Simulation summary

At the HSE06 level, F₉O₆Y₇ (Aem2) shows a theoretical energy gap of 5.7 eV.
According to HSE06, Ce₃N₄ (I4̄3d) has a theoretical energy gap of 2.5 eV.
At the r2SCAN level, Co₃Ge₂Mn₂PV (Amm2) shows a theoretical energy gap of 0.0 eV.
At the DD-RSH-CAM level, Al₆Be₅O₁₄ (P2₁) shows a theoretical energy gap of 9.9 eV.
At the HSE06 level, MnS₂Zn (P4̄m2) shows a theoretical energy gap of 3.6 eV.
At the an optimally tuned hybrid with spin-orbit coupling level, In₂N₄W (Fd3̄m) shows a theoretical energy gap of 2.5 eV.
According to HSE06, Ag3Ge2Si3P6 (I-43m) has a theoretical energy gap of 0.9 eV.
According to HSE06, NdSe₂Tl (R3̄m) (remark: 4f levels left out) has a theoretical energy gap of 1.7 eV.
According to HSE06, Cu₂S₃SeSiZn (Cm) has a theoretical energy gap of 2.3 eV.
According to r2SCAN, Au5HgSi (P4/mmm) has a theoretical energy gap of 0.0 eV.
At the G0W0 with spin-orbit coupling level, Pb3Hf2S7 (Cmc21) shows a theoretical energy gap of 2.2 eV.
At the HSE06 level, Ba₂CeO₄ (Pbam) shows a theoretical energy gap of 4.1 eV.